dissociative (e,2e) reaction of gas-phase SiFClBr leading to neutral SiFBr and the Cl⁺ ion / B2GP-PLYP-D3(BJ)//ωB97X-D3(BJ) (remark: not checked against measurements) / thermochemical onset at 0 K 15.66 eV
the gas-phase ion-pair formation e⁻ + SnMe2(OMe) → SnMe(OMe)⁺ + CH3⁻ + e⁻ / B2GP-PLYP-D3(BJ)//ωB97X-D3(BJ) (remark: not checked against measurements) / thermochemical onset at 0 K 9.22 eV
gas-phase dissociative ionization e⁻ + CoCl2(OMe2) → CoCl(OMe2) + Cl⁺ + 2 e⁻ / B2GP-PLYP-D3(BJ)//ωB97X-D3(BJ) (remark: not checked against measurements; spin-contaminated) / thermochemical onset at 0 K 16.55 eV
production of OH⁻ plus NiF by dissociative attachment of a free electron to vapor-phase NiF(OH) / CCSD(T)//ωB97X-D3(BJ) (remark: not checked against measurements) / thermochemical onset at 0 K 2.45 eV
gas-phase CO⁺ formation via e⁻ + FeH(CO)3 → FeH(CO)2 + CO⁺ + 2e⁻ / r²SCAN-D4//ωB97X-D3(BJ) (remark: not checked against measurements; a ground state's spin is unsure) / thermochemical onset at 0 K 16.08 eV
process PbO(g) + e⁻ → Pb(g) + O⁺(g) + 2e⁻ / ωB97M-V//ωB97X-D3(BJ) (remark: not checked against measurements; an atom's spin-orbit lowering may be too small) / thermochemical onset at 0 K 17.66 eV
gas-phase dissociative electron attachment e⁻ + Se(SiMe3)F → Se(SiMe3)⁻ + F / ωB97M-V//ωB97X-D3(BJ) (remark: not checked against measurements) / thermochemical onset at 0 K 0.93 eV
electron-induced dipolar dissociation of gaseous SO2(OH) into O⁻ and SO(OH)⁺ / r²SCAN-D4//ωB97X-D3(BJ) (remark: not checked against measurements) / thermochemical onset at 0 K 11.43 eV
gas-phase ion-pair formation e⁻ + c-C5H10 → C5H9⁺ (SMILES [CH]1CCCC1) + H⁻ + e⁻, parent molecule: cyclopentane / CCSD(T)//ωB97X-D3(BJ) (remark: not checked against measurements) / thermochemical onset at 0 K 10.54 eV
dissociative attachment process e + CoClBr → Cl + CoBr⁻ in the gas phase / B2GP-PLYP-D3(BJ)//ωB97X-D3(BJ) (remark: not checked against measurements; a ground state's spin is unsure) / thermochemical onset at 0 K 2.83 eV
gas-phase dissociative ionization e⁻ + Nb(OEt) → Nb⁺ + OEt + 2 e⁻ / CCSD(T)//ωB97X-D3(BJ) (remark: not checked against measurements; an atom's spin-orbit lowering may be too small; a structure keeps a stray imaginary mode) / thermochemical onset at 0 K 11.08 eV
gas-phase dissociative electron attachment e⁻ + iBu → CH3CH(CH)CH3 + H⁻, parent molecule: isobutyl radical / ωB97M-V//ωB97X-D3(BJ) (remark: not checked against measurements) / thermochemical onset at 0 K 3.84 eV
dissociative (e,2e) reaction of gas-phase SiOCl leading to neutral SiCl and the O⁺ ion / CCSD(T)//ωB97X-D3(BJ) (remark: not checked against measurements) / thermochemical onset at 0 K 19.06 eV
gas-phase dissociative ionization e⁻ + In(C5Me5) → In⁺ + C5Me5 + 2 e⁻ / B2GP-PLYP-D3(BJ)//ωB97X-D3(BJ) (remark: not checked against measurements) / thermochemical onset at 0 K 8.82 eV
gas-phase dissociative electron attachment e⁻ + BMe(OH) → B(OH) + CH3⁻ / ωB97M-V//ωB97X-D3(BJ) (remark: not checked against measurements) / thermochemical onset at 0 K 2.22 eV
gas-phase dissociative ionization e⁻ + InEt(hmds) → In(hmds)⁺ + C2H5 + 2 e⁻, hmds: bis(trimethylsilyl)amido / ωB97M-V//ωB97X-D3(BJ) (remark: not checked against measurements) / thermochemical onset at 0 K 8.19 eV
the gas-phase dissociative electron attachment e⁻ + IrBr(CO)2 → Ir(CO)2⁻ + Br / ωB97M-V//ωB97X-D3(BJ) (remark: not checked against measurements) / thermochemical onset at 0 K 1.54 eV
dissociative (e,2e) reaction of gas-phase SOF3 leading to neutral SOF2 and the F⁺ ion / r²SCAN-D4//ωB97X-D3(BJ) (remark: not checked against measurements) / thermochemical onset at 0 K 18.85 eV
gas-phase ion-pair formation e⁻ + Rh(MeCp)(cod) → Rh(cod)⁺ + MeCp⁻ + e⁻, cod: 1,5-cyclooctadiene / B2GP-PLYP-D3(BJ)//ωB97X-D3(BJ) (remark: not checked against measurements) / thermochemical onset at 0 K 8.60 eV
gas-phase ion-pair formation e⁻ + AlCl(NHtBu) → Al(NHtBu)⁺ + Cl⁻ + e⁻ / B2GP-PLYP-D3(BJ)//ωB97X-D3(BJ) (remark: not checked against measurements) / thermochemical onset at 0 K 7.60 eV
TaO2 + F⁻ channel of DEA to gaseous TaO2F / ωB97M-V//ωB97X-D3(BJ) (remark: not checked against measurements) / thermochemical onset at 0 K 2.72 eV
gas-phase dissociative electron attachment e⁻ + Mo(NtBu)H2 → MoH2⁻ + NtBu / CCSD(T)//ωB97X-D3(BJ) (remark: not checked against measurements; some of this molecule's thresholds have a large triples correction) / thermochemical onset at 0 K 3.68 eV
gas-phase dissociative attachment (e + BH3(NH3) → H + BH2(NH3)⁻, anion made up of weakly associated fragments) / ωB97M-V//ωB97X-D3(BJ) (remark: not checked against measurements) / thermochemical onset at 0 K 2.70 eV
ion-pair production in the gas phase (e + Os(OH)3 → Os(OH)2⁺ + OH⁻ + e) / CCSD(T)//ωB97X-D3(BJ) (remark: not checked against measurements; includes a large, rough spin-orbit shift; a ground state's spin is unsure) / thermochemical onset at 0 K 9.73 eV
dissociative attachment process e + SeF4 → F + SeF3⁻ in the gas phase / PBE0-D3(BJ)//ωB97X-D3(BJ) (remark: not checked against measurements) / thermochemical onset at 0 K 0.69 eV
the gas-phase dissociative ionization e⁻ + iPrNH2 → CH3CHNH2⁺ + CH3 + 2 e⁻, parent molecule: isopropylamine / B2GP-PLYP-D3(BJ)//ωB97X-D3(BJ) (remark: this method's mean absolute error is over its lab check's limit) / thermochemical onset at 0 K 9.03 eV
electron-induced dipolar dissociation of gaseous AuCl(C2H4) into Cl⁻ and Au(C2H4)⁺ / ωB97M-V//ωB97X-D3(BJ) (remark: not checked against measurements) / thermochemical onset at 0 K 7.58 eV
gas-phase dissociative electron attachment e⁻ + NiH(acac) → NiH + acac⁻, acac: acetylacetonato / r²SCAN-D4//ωB97X-D3(BJ) (remark: not checked against measurements) / thermochemical onset at 0 K 1.14 eV
the gas-phase dissociative electron attachment e⁻ + TaCl5(thf) → TaCl4(thf) + Cl⁻, thf: tetrahydrofuran / PBE0-D3(BJ)//ωB97X-D3(BJ) (remark: not checked against measurements) / thermochemical onset at 0 K 0.18 eV
gas-phase dissociative electron attachment e⁻ + GeMe3(StBu) → GeMe2(StBu) + CH3⁻ / B2GP-PLYP-D3(BJ)//ωB97X-D3(BJ) (remark: not checked against measurements) / thermochemical onset at 0 K 3.30 eV
dissociative (e,2e) reaction of gas-phase WI5 leading to neutral WI4 and the I⁺ ion / CCSD(T)//ωB97X-D3(BJ) (remark: not checked against measurements; includes a large, rough spin-orbit shift) / thermochemical onset at 0 K 11.37 eV
the gas-phase dissociative electron attachment e⁻ + ZrH3(SH) → ZrH2(SH)⁻ (rearranged) + H / B2GP-PLYP-D3(BJ)//ωB97X-D3(BJ) (remark: not checked against measurements) / thermochemical onset at 0 K -0.25 eV